fluorinated anatase TiO₂ (001) with terminal F at 4.7 atoms per nm², etch step HF(g) → F (on 1 Ti) + H (on 1 O), with the surface's Ti-F formed (HF splitting its H-F bond, starting over Ti and O), in-plane supercell area: 1.28 nm2 / HSE06-D3(BJ)//r²SCAN+rVV10 (remark: not checked against measurements) / adsorption energy before reaction (negative if bound): -0.27 eV / reaction energy from the separated reactants to the product: -0.70 eV
H-covered InN(000-1), reaction GaCH3(g) + H* → GaH(CH3)* (insertion in a surface bond) at a surface N atom, H on three top atoms in four, 1.30 nm² cell / RPBE//r²SCAN+rVV10 (remark: not checked against measurements) / adsorption energy before reaction (negative if bound): -0.73 eV / reaction energy relative to the separated reactants: -0.47 eV